Compound  Space group  Method  Remark  ΔE_mix vs. Fm3̄m HfRh₂Zn and Fm3̄m NbRh₂Zn [meV atom⁻¹]
HfNb₂Rh₆Zn₃  No. 71  PBEsol  doubtful: the cell and its end members may not have kept one structure  -4.560